Calculations on the complex formed by substitutional C on the Si site and substitutional C on the Si site in β-Si3N4 (total magnetization (μB): 1 for q = -1, 0 for q = -2, metastable minimum for q = -1) with DD-r²SCAN (remark: one charge is never the lowest (negative U)) yield a mass-weighted lattice relaxation ΔQ between the -1 and -2 charge states of 1.00 amu^½ Å and a max. atomic displacement, -1/-2 of 0.10 Å. With DD-r²SCAN, we obtain for the complex formed by substitutional Li on the Ga site and substitutional Mg on the Ga site in GaN (total magnetization (μB): 1 for q = 0, 2 for q = -1, metastable minimum for q = -1) a mass-weighted lattice relaxation ΔQ between the 0 and -1 charge states of 3.39 amu^½ Å and a max. atomic displacement, 0/-1 of 0.33 Å. Calculations on the complex formed by substitutional W on the In site and an O self-interstitial in ZnGaInO4 (space group #10) (with an ordered cation distribution, In sublattice site surrounded by 6 O at 2.19 Å on average, net spin moment 1 μB when the charge is +2 and 0 μB when it is +1, in a metastable geometry when it is +2) with DD-r²SCAN (remark: one charge is never the lowest (negative U)) yield a mass-weighted lattice relaxation ΔQ between the +2 and +1 charge states of 5.75 amu^½ Å and a max. atomic displacement, +2/+1 of 0.31 Å. With r²SCAN, we obtain for Ge on Si's site next to interstitial N in diamond cubic Si (space group Fd-3m) (net spin 1 μB at charge 0 and 0 μB at charge -1, in a metastable form at charge 0) a mass-weighted lattice relaxation ΔQ between the 0 and -1 charge states of 1.98 amu^½ Å and a max. atomic displacement, 0/-1 of 0.38 Å. Calculations on substitutional F on the O site in α-quartz GeO2 (space group #152) (M_tot = 0 μ_B at q = +1, M_tot = 1 μ_B at q = 0) with DD-r²SCAN (remark: one charge is never the lowest (negative U)) yield a mass-weighted lattice relaxation ΔQ between the +1 and 0 charge states of 6.70 amu^½ Å and a max. atomic displacement, +1/0 of 0.79 Å. With HISS, we obtain for substitutional Mg on the Ti site in anatase TiO2 (M_tot = 1 μ_B at q = -1, M_tot = 0 μ_B at q = -2) (remark: one charge is never the lowest (negative U)) a mass-weighted lattice relaxation ΔQ between the -1 and -2 charge states of 2.75 amu^½ Å and a max. atomic displacement, -1/-2 of 0.24 Å. Calculations on substitutional Ni on the Sn site in rutile SnO2 (total magnetization (μB): 0 for q = 0, 1 for q = -1, metastable minimum for q = -1) with r²SCAN yield a mass-weighted lattice relaxation ΔQ between the 0 and -1 charge states of 1.42 amu^½ Å and a max. atomic displacement, 0/-1 of 0.10 Å. Calculations on the complex formed by substitutional F on the O site and the O vacancy in sapphire (Al2O3) (total magnetization (μB): 0 for q = +3, 1 for q = +2, metastable minimum for q = +3) with HSE06 (remark: the pair isn't bound at some charges) yield a mass-weighted lattice relaxation ΔQ between the +3 and +2 charge states of 1.89 amu^½ Å and a max. atomic displacement, +3/+2 of 0.20 Å. With r²SCAN, we obtain for substitutional Ru on the Ti site in tetragonal TiSrO3 (space group #140) (M_tot = 1 μ_B at q = -1, M_tot = 0 μ_B at q = -2) (remark: depends on the cell's size; may include a distortion of the host itself) a mass-weighted lattice relaxation ΔQ between the -1 and -2 charge states of 1.10 amu^½ Å and a max. atomic displacement, -1/-2 of 0.05 Å. With DD-r²SCAN, we obtain for the complex formed by substitutional In on the Hf site and substitutional Nb on the Hf site in m-HfO2 (M_tot = 1 μ_B at q = +1, M_tot = 0 μ_B at q = 0) a mass-weighted lattice relaxation ΔQ between the +1 and 0 charge states of 3.35 amu^½ Å and a max. atomic displacement, +1/0 of 0.17 Å. With HISS, we obtain for the complex formed by substitutional S on the As site and the As vacancy in GaAs (M_tot = 0 μ_B at q = 0, M_tot = 1 μ_B at q = -1) (remark: the same atoms are lower as another defect; it has rearranged away from the named sites) a mass-weighted lattice relaxation ΔQ between the 0 and -1 charge states of 17.98 amu^½ Å and a max. atomic displacement, 0/-1 of 1.85 Å. With DD-r²SCAN, we obtain for the complex formed by substitutional Al on the Si site and substitutional Al on the Si site in 4H-SiC (space group #186) (both on k sites of Si, spin moment 2 μB in charge state 0 and 1 μB in charge state -1, metastable in charge state -1) (remark: the spin is unsure) a mass-weighted lattice relaxation ΔQ between the 0 and -1 charge states of 0.36 amu^½ Å and a max. atomic displacement, 0/-1 of 0.03 Å. Calculations on the complex formed by substitutional Ca on the Ga site and the Ga vacancy in beta-Ga2O3 (4-fold O-coordinated Ga site (mean distance 1.84 Å) and 6-fold O-coordinated Ga site (mean distance 2.00 Å), total magnetic moment 0 μB for q = -2 and 1 μB for q = -3, metastable configuration for q = -2) with HSE06 (remark: one charge is never the lowest (negative U); may be a broken-symmetry spin state; the pair isn't bound at some charges; an unsure charge correction) yield a mass-weighted lattice relaxation ΔQ between the -2 and -3 charge states of 2.45 amu^½ Å and a max. atomic displacement, -2/-3 of 0.14 Å. Calculations on a near-interface oxygen interstitial in SiO2/4H-SiC(1-100) (interface 2, 4.7 Å into a-SiO2, charge 0: bonded to 1 O + 1 Si, charge -2: bonded to 2 Si) with HSE06 (remark: one site in one model; this method missed its lab check; includes rebonding) yield a 1D configuration coordinate offset ΔQ, charge states -1/-2 of 6.6 amu^½ Å. Calculations on substitutional Ti on the Ga site in GaP (M_tot = 0 μ_B at q = +1, M_tot = 1 μ_B at q = 0) with DD-r²SCAN yield a mass-weighted lattice relaxation ΔQ between the +1 and 0 charge states of 1.14 amu^½ Å and a max. atomic displacement, +1/0 of 0.05 Å. With HSE06, we obtain for H_i near the interfaces of HfO2 with a SiO2 interlayer on Si(001) (d = 2.8 Å into a-SiO2 from the second SiO2–HfO2 interface (#3), bound to 1 O (q = +1) and to 1 Hf (q = -1)) (remark: one site in one model; this method missed its lab check; includes rebonding) a 1D configuration coordinate offset ΔQ, charge states +1/-1 of 8.3 amu^½ Å. Calculations on substitutional N on the O site in monoclinic ZrO2 (at the O site with 3 Zr neighbors (average distance 2.09 Å), spin moment 1 μB in the +2 charge state and 0 μB in the +1 charge state, with the +1 charge state in a metastable structure) with HSE06 (remark: it has rearranged away from the named sites; one charge is never the lowest (negative U)) yield a mass-weighted lattice relaxation ΔQ between the +2 and +1 charge states of 4.18 amu^½ Å and a max. atomic displacement, +2/+1 of 0.50 Å. Calculations on interstitial O near the a-HfO2/a-InGaZn4O7 interface (host a-InGaZn4O7, depth from interface 2: 1.0 Å, bonded neighbors: 2 O at q = +2, 2 Hf and 1 Zn at q = -2) with HSE06 (remark: one site in one model; the defect moves or rebonds away from this site; this method missed its lab check; includes rebonding) yield a 1D configuration coordinate offset ΔQ, charge states +2/0 of 22.5 amu^½ Å. With DD-r²SCAN, we obtain for the complex formed by substitutional C on the O site and substitutional P on the Si site in α-quartz SiO2 (M_tot = 0 μ_B at q = +3, M_tot = 1 μ_B at q = +2) (remark: one charge is never the lowest (negative U); the pair isn't bound at some charges; an unsure charge correction) a mass-weighted lattice relaxation ΔQ between the +3 and +2 charge states of 10.11 amu^½ Å and a max. atomic displacement, +3/+2 of 0.87 Å. Calculations on Au on Hf's site in HfZrO4 (space group Pc) (net spin 1 μB at charge 0 and 0 μB at charge -1) with r²SCAN yield a mass-weighted lattice relaxation ΔQ between the 0 and -1 charge states of 3.31 amu^½ Å and a max. atomic displacement, 0/-1 of 0.43 Å. Calculations on interstitial O near the interface of orthorhombic Hf0.5Zr0.5O2(100) on amorphous Al2O3 (4.7 Å into the orthorhombic Hf0.5Zr0.5O2 from interface 2, bonded to 1 Hf + 2 Zr at charge 0, bonded to 2 Hf + 2 Zr at charge -2) with HSE06 (remark: one site in one model; a metastable level; the defect moves or rebonds away from this site; its depth differs with its charge; this method missed its lab check; includes rebonding) yield a 1D configuration coordinate offset ΔQ, charge states 0/-1 of 13.7 amu^½ Å. Calculations on substitutional Re on the Al site in AlN (total magnetization (μB): 4 for q = 0, 5 for q = -1, metastable minimum for q = 0) with HISS yield a mass-weighted lattice relaxation ΔQ between the 0 and -1 charge states of 3.28 amu^½ Å and a max. atomic displacement, 0/-1 of 0.26 Å. Calculations on an As vacancy near the interface of pseudomorphic In0.5Ga0.5As on InP(001) (9.6 Å into the In0.5Ga0.5As from interface 2, at a site bonded to 2 Ga + 2 In) with HSE06 (remark: one site in one model; one charge is only metastable; this method missed its lab check; includes rebonding) yield a 1D configuration coordinate offset ΔQ, charge states +3/+1 of 18.1 amu^½ Å. With HSE06, we obtain for interstitial O near the a-Al2O3/a-InGaZn4O7 interface (d = 6.4 Å from interface 2 into a-InGaZn4O7, bonding: 3 In (q = 0), 3 In (q = -2)) (remark: one site in one model; the glass itself may hold the carrier; includes a wider rearrangement of the stack; the defect moves or rebonds away from this site; not converged with the cell's size; its depth differs with its charge; this method missed its lab check; includes rebonding) a 1D configuration coordinate offset ΔQ, charge states 0/-2 of 21.8 amu^½ Å.